Calculated properties

Compound & Space group & Theory & Result \\
\hline
monoclinic Ga₂Ge₅La₄ & P2/m, #10 & DFT-r2SCAN & ρλ along the worst axis 44.2 ×10⁻¹⁶ Ω m² \\
tetragonal As₂Ca₂Sn & P4/mbm, #127 & r2SCAN+rVV10 & ρλ along the worst axis 29.8 ×10⁻¹⁶ Ω m² \\
monoclinic CoO₈Tc₂Tl & C2/m, #12 & r2SCAN+U & ρλ along the worst axis 212 ×10⁻¹⁶ Ω m²; transport spin polarization -100 % \\
tetragonal Al₁₅Ga₄Zn & P4/mmm, #123 & DFT-r2SCAN & ρλ along the worst axis 7.08 ×10⁻¹⁶ Ω m² \\
orthorhombic Ba₃Cu₃Zn₈ & Immm, #71 & DFT-r2SCAN & ρλ along the worst axis 26.3 ×10⁻¹⁶ Ω m² \\
Sc4InSbO & Cmcm & DFT-r2SCAN & ρλ along the worst axis 37.3 ×10⁻¹⁶ Ω m²; transport spin polarization 26 % \\
Mg2Ag5Ga5 & C2/m & DFT-r2SCAN & ρλ along the worst axis 12.6 ×10⁻¹⁶ Ω m² \\
CuAu2Te4 & C2/m & DFT-r2SCAN & ρλ along the worst axis 13.7 ×10⁻¹⁶ Ω m² \\
tetragonal Co₅GaTi₄ & P4/mmm, #123 & DFT-r2SCAN & ρλ along the worst axis 23.5 ×10⁻¹⁶ Ω m²; transport spin polarization 61 % \\
orthorhombic PPdPt & Pnma, #62 & DFT-r2SCAN & ρλ along the worst axis 20.7 ×10⁻¹⁶ Ω m² \\
tetragonal Ru₄SmSn₆ & I-42m, #121 & DFT-r2SCAN & ρλ along the worst axis 46.3 ×10⁻¹⁶ Ω m² \\
Y3Ru8B6 & Fmmm & DFT-r2SCAN & ρλ along the worst axis 17.8 ×10⁻¹⁶ Ω m²; transport spin polarization 5 % \\
BaCuP2 & P2/m & DFT-r2SCAN & ρλ along the worst axis 126 ×10⁻¹⁶ Ω m² \\
monoclinic Nb₃Se₄ & C2/m, #12 & DFT-r2SCAN & ρλ along the worst axis 242 ×10⁻¹⁶ Ω m² \\
tetragonal Au₂RhZn₄ & I4/mmm, #139 & DFT-r2SCAN & ρλ along the worst axis 9.78 ×10⁻¹⁶ Ω m² \\
ZrPtH & P4/nmm & DFT-r2SCAN & ρλ along the worst axis 15.6 ×10⁻¹⁶ Ω m² \\
orthorhombic Ir₃LaSi₂ & Imma, #74 & DFT-r2SCAN & ρλ along the worst axis 42.2 ×10⁻¹⁶ Ω m² \\
PdCu2Zn & P4/mmm & DFT-r2SCAN & ρλ along the worst axis 19.2 ×10⁻¹⁶ Ω m² \\
rhombohedral Eu₆IO₁₂ & R-3, #148 & DFT-r2SCAN & ρλ along the worst axis 187 ×10⁻¹⁶ Ω m²; transport spin polarization 100 % \\
tetragonal AuSe₂Sn₃ & I4/mmm, #139 & r2SCAN+rVV10 & ρλ along the worst axis 18.1 ×10⁻¹⁶ Ω m² \\
MgCoRh2 & P4/mmm & DFT-r2SCAN & ρλ along the worst axis 19.9 ×10⁻¹⁶ Ω m²; transport spin polarization 47 % \\
tetragonal CuFr₂O₂ & I4/mmm, #139 & r2SCAN+rVV10 & ρλ along the worst axis 325 ×10⁻¹⁶ Ω m²; transport spin polarization -100 % \\
rhombohedral AgAu₄Zn₁₀ & R-3m, #166 & DFT-r2SCAN & ρλ along the worst axis 11.8 ×10⁻¹⁶ Ω m² \\
monoclinic AlGaNi₂Y₂ & Pm, #6 & DFT-r2SCAN & ρλ along the worst axis 20.3 ×10⁻¹⁶ Ω m² \\